r2SCAN+rVV10 run on PbC4O4 [C2/m] finished: static dielectric constant = 22.0
r²SCAN run on NaCdF3 [No. 63] finished: static dielectric constant = 14.5
r2SCAN+rVV10 run on LiScS2 [P-3m1] finished: static dielectric constant = 18.1
r²SCAN run on Zr3GeO7 [No. 160] finished: static dielectric constant = 21.9
PBEsol run on CsScO2 [No. 160] finished: static dielectric constant = 25.3
r2SCAN+rVV10 run on BaGeP2S6 [No. 7] finished: static dielectric constant = 10.0
PBE run on InIrSe [No. 31] finished: static dielectric constant = 36.2
r²SCAN run on thallium tetracyanoborate [No. 88] finished: static dielectric constant = 7.0